Formula, Symmetry, Method, Excess enthalpy over a mechanical mixture of Cmmm InGaP2 and Cmmm InGaAs2 [meV per atom]
In6Ga6As11P, Amm2, r2SCANh, 1.714